{"formula": "amorphous SiO2 surface with 4.1 fluorine atoms per square nanometer", "case": "etch step (*O)3SiF + CHF3(g) → (*O)2SiF2 + *OCHF2 (CHF3 breaking the Si-O back bond), Si site, starting coordination 1 F (1.56 Å) + 3 O (1.61, 1.62, 1.64 Å), rupture of the 1.64 Å bond, lateral cell area 1.45 nm²", "xc": "HSE06-D3(BJ)//r²SCAN+rVV10", "remark": "not checked against measurements; one patch of a glass that a learned potential made; one site of one small amorphous model; the surface is metastable, as it has a lower form", "adsorption energy before reaction (negative if bound) [eV]": -0.31, "reaction energy (from the separated reactants to the product) [eV]": -1.26, "reaction energy (from the separated reactants to the product, at the best site found) [eV]": -1.32}
{"formula": "Si(111) surface covered with adsorbed hydrogen", "case": "reaction GeH3(g) + H* → GeH4(g) (abstraction by a radical) at a surface Si atom, periodic surface cell, 1.15 nm²", "xc": "HSE06-D3(BJ)//r²SCAN+rVV10 with a CCSD(T) cluster correction", "remark": "not checked against measurements", "adsorption energy before reaction (negative if bound) [eV]": -0.26, "reaction energy (from the separated reactants to the separated products) [eV]": -0.27, "reaction energy (from the separated reactants to the adsorbed products, before desorption) [eV]": -0.47, "desorption energy of the gaseous product [eV]": 0.20}
{"formula": "β-ZrF4(100) with one added ZrF4 unit", "case": "ligand transfer F* + Si(CH3)3(NMe2) → NMe2* + SiF(CH3)3, which hands NMe2 to the added Zr atom (originally bonded to 6 F), 1.54 nm² cell", "xc": "RPBE//r²SCAN+rVV10", "remark": "not checked against measurements", "adsorption energy before reaction (negative if bound) [eV]": -0.16, "reaction energy (from the separated reactants to the separated products) [eV]": 0.02, "reaction energy (from the separated reactants to the adsorbed products, before desorption) [eV]": -0.08, "desorption energy of the gaseous product [eV]": 0.10, "reaction energy (from the separated reactants to the separated products, in the surface's lowest form found) [eV]": -0.14}
{"formula": "H-terminated Ge(111) (one H per surface Ge atom)", "case": "etch step (*Ge)SiI3 + HCl(g) → *GeH + SiI3Cl(g) (HCl breaking the last Si-Ge back bond), supercell cross-section 1.25 nm²", "xc": "HSE06-D3(BJ)//r²SCAN+rVV10 with a ωB97M-V cluster correction", "remark": "not checked against measurements", "adsorption energy before reaction (negative if bound) [eV]": -0.23, "reaction energy (from the separated reactants to the separated products) [eV]": 0.07, "reaction energy (from the separated reactants to the adsorbed products, before desorption) [eV]": -0.48, "desorption energy of the gaseous product [eV]": 0.54}
{"formula": "(100)-oriented TiC with a clean surface", "case": "etch step CF4(g) → CF3 (near the surface, with no covalent bond to it) + F (on 1 Ti) (CF4 breaking its C-F bond), 1.21 nm^2 surface supercell", "xc": "RPBE//r²SCAN+rVV10", "remark": "not checked against measurements", "adsorption energy before reaction (negative if bound) [eV]": 0.19, "reaction energy (from the separated reactants to the product) [eV]": 1.69, "energy of the same dissociation (from the separated reactants to its lowest product found, which may be bonded otherwise than in the equation) [eV]": 1.06}
{"formula": "Ge(001)-(2×1) with all other surface sites capped by H", "case": "reaction SiH3Cl(g) → SiH3* + Cl* (dissociative adsorption; SiH3 goes to the Ge atom and Cl to the Sn atom) at the two atoms of one dimer (bare Ge and bare Sn), periodic surface cell, 2.56 nm²", "xc": "HSE06-D3(BJ)//r²SCAN+rVV10 with a ωB97M-V cluster correction", "remark": "not checked against measurements", "adsorption energy before reaction (negative if bound) [eV]": -0.64, "reaction energy (from the separated reactants to the product) [eV]": -1.56}
{"formula": "adsorbate-free m-HfO2(-111)", "case": "ligand transfer O* + Htfac → O-H* + tfac* (tfac = trifluoroacetylacetonate), which hands tfac to a top Hf atom (originally bonded to 6 O), 1.31 nm^2 surface supercell", "xc": "ωB97M-V//r²SCAN+rVV10", "remark": "not checked against measurements", "adsorption energy before reaction (negative if bound) [eV]": -1.62, "reaction energy (from the separated reactants to the product) [eV]": -2.82, "reaction energy (from the separated reactants to the product, in the surface's lowest form found) [eV]": -3.19}
{"formula": "ZnF2 (110) with one ZnF2 unit added", "case": "ligand transfer F* + AlCl(CH3)2 → CH3* + AlFCl(CH3), which hands CH3 to the added Zn atom (originally bonded to 5 F), 1.65 nm^2 surface supercell", "xc": "r²SCAN+rVV10", "remark": "not checked against measurements", "adsorption energy before reaction (negative if bound) [eV]": -2.43}
{"formula": "otherwise clean (10-10)-oriented AlN surface", "case": "reaction Ga(CH3)3(g) + NH2* → NH(Ga(CH3)2)* + CH4(g) (exchange with a surface group; the two bonds swap partners) at a surface Al atom, neighbouring N site occupied by H, cell area 1.23 nm²", "xc": "ωB97M-V//r²SCAN+rVV10", "remark": "not checked against measurements; the reference surface relaxed to a lower form; the surface rearranged as it relaxed", "adsorption energy before reaction (negative if bound) [eV]": -1.84}
{"formula": "fluorinated α-Al2O3(0001) with 15.3 F/nm²", "case": "ligand transfer F* + Al(CH3)3 → CH3* + AlF(CH3)2, which hands CH3 to a top Al atom (originally bonded to 3 O and 3 F; already with 1 CH3 in place of as many F), 1.37 nm^2 surface supercell", "xc": "ωB97M-V//r²SCAN+rVV10", "remark": "not checked against measurements", "adsorption energy before reaction (negative if bound) [eV]": -0.48, "reaction energy (from the separated reactants to the separated products, in the surface's lowest form found) [eV]": 1.06}
{"formula": "pristine (110) facet of InP", "case": "reaction Bi(CH3)3(g) → Bi(CH3)2* + CH3* (dissociative adsorption; Bi(CH3)2 goes to the P atom and CH3 to the In atom) at two bonded surface atoms (bare In and bare P), slab area 1.47 nm² per cell", "xc": "RPBE//r²SCAN+rVV10", "remark": "not checked against measurements", "adsorption energy before reaction (negative if bound) [eV]": 0.01, "reaction energy (from the separated reactants to the product) [eV]": -0.33}
{"formula": "β-Si3N4(10-10) with 4.5 NH2 and 4.5 NH per nm²", "case": "etch step (*N)3Si(NH2) + HCl(g) → (*N)2SiCl(NH2) + *NH (HCl breaking the Si-N back bond), 1.32 nm² cell", "xc": "rev-vdW-DF2//r²SCAN+rVV10", "remark": "not checked against measurements; a proton is already shared or passed in the adsorbed state", "adsorption energy before reaction (negative if bound) [eV]": -1.47}
{"formula": "bare GaAs(001)-c(4×4) (β structure)", "case": "reaction Te(C2H5)2(g) → TeC2H5* + C2H5* (dissociative adsorption) at the two atoms of one dimer (bare As and bare As), central member of a block of dimers, supercell area 1.28 nm²", "xc": "rev-vdW-DF2//r²SCAN+rVV10", "remark": "not checked against measurements", "adsorption energy before reaction (negative if bound) [eV]": -0.64, "reaction energy (from the separated reactants to the product) [eV]": -0.17}
{"formula": "bare wurtzite ZnO(10-10)", "case": "reaction NH3 → NH2* + H* (dissociative adsorption), slab area 1.34 nm² per cell", "xc": "rev-vdW-DF2//r²SCAN+rVV10", "remark": "not checked against measurements", "adsorption energy before reaction (negative if bound) [eV]": -1.37, "reaction energy (from the separated reactants to the product) [eV]": -0.55, "reaction energy (from the separated reactants to the product, at the best site found) [eV]": -1.15}
{"formula": "fully Si–OH terminated 4H-SiC(0001) surface", "case": "reaction O-H* + WF6 → O-WF5* + HF (first ligand exchange), periodic surface cell, 0.98 nm²", "xc": "RPBE//r²SCAN+rVV10", "remark": "not checked against measurements; on the hexagonally stacked one of this polytype's two terraces; that state lies past the path's highest saddle", "adsorption energy before reaction (negative if bound) [eV]": 1.40}
{"formula": "otherwise clean GaN(10-10)", "case": "reaction B(C2H5)3(g) + NH2* → NH(B(C2H5)2)* + C2H6(g) (exchange with a surface group; the two bonds swap partners) at a surface Ga atom, a neighbouring N bears H, 1.32 nm² cell", "xc": "r²SCAN+rVV10", "remark": "not checked against measurements", "adsorption energy before reaction (negative if bound) [eV]": -1.70, "reaction energy (from the separated reactants to the separated products) [eV]": -1.62, "reaction energy (from the separated reactants to the adsorbed products, before desorption) [eV]": -2.09, "desorption energy of the gaseous product [eV]": 0.47}
{"formula": "Si0.5Ge0.5(100)-(2×1), with one Cl on each dimer atom", "case": "etch step Cl2(g) → Cl (held as an anion, near the surface but with no covalent bond to it) + Cl (on its neighbour Si and a further Ge), with the surface's Si-Ge parted (the first reaction of Cl2 near the Si-Si back bond of (*Ge)(*Si)SiCl2; once the site has reacted with 1 Cl2), 1.22 nm² cell", "xc": "RPBE//r²SCAN+rVV10", "remark": "not checked against measurements; includes the strain of a crowded layer; one random arrangement of the alloy", "adsorption energy before reaction (negative if bound) [eV]": 0.14, "reaction energy (from the separated reactants to the product) [eV]": 1.22}
{"formula": "otherwise clean (10-10)-oriented InN surface", "case": "reaction AlCl3(g) + NH2* → NH(AlCl2)* + HCl(g) (exchange with a surface group; the two bonds swap partners) at a surface In atom, neighbouring N site occupied by H, cell area 1.61 nm²", "xc": "rev-vdW-DF2//r²SCAN+rVV10", "remark": "not checked against measurements; the surface rearranged as it relaxed", "adsorption energy before reaction (negative if bound) [eV]": -3.34}
{"formula": "otherwise clean InAs(001)-β2(2×4) surface", "case": "reaction H2(g) + Cl* → H* + HCl(g) (exchange with a surface group; the molecule's H atom bonds to the surface group's Cl atom, and the rest of the molecule stays on the surface) at a surface In atom at the trench's edge, neighbouring As site occupied by H, cell area 2.96 nm²", "xc": "r²SCAN+rVV10", "remark": "not checked against measurements", "adsorption energy before reaction (negative if bound) [eV]": -0.07, "reaction energy (from the separated reactants to the separated products) [eV]": 1.25, "reaction energy (from the separated reactants to the adsorbed products, before desorption) [eV]": 0.94, "desorption energy of the gaseous product [eV]": 0.32}
{"formula": "bare monoclinic ZrO2(-111)", "case": "reaction Ti(OiPr)4 → Ti(OiPr)3* + OiPr* (dissociative adsorption), 1.33 nm² cell", "xc": "r²SCAN+rVV10", "remark": "not checked against measurements", "adsorption energy before reaction (negative if bound) [eV]": -3.85, "reaction energy (from the separated reactants to the product) [eV]": -3.70, "reaction energy (from the separated reactants to the product, at the best site found) [eV]": -3.79}
{"formula": "a-Si2N2O slab carrying 1.7 NH2, 3.4 OH and 3.4 NH per nm² of surface", "case": "etch step (*NH)2(*O)SiF + HF(g) → (*NH)(*O)SiF2 + *NH2 (HF breaking the Si-N back bond), initial-state bond distances at the Si site: 1.59 Å to F, 1.64 Å to O, 1.69 and 1.71 Å to N, with the 1.71 Å bond breaking, surface cell of 1.18 nm²", "xc": "rev-vdW-DF2//r²SCAN+rVV10", "remark": "not checked against measurements; one patch of a glass that a learned potential made; one site of one small amorphous model; the surface is metastable, as it has a lower form", "adsorption energy before reaction (negative if bound) [eV]": -0.93}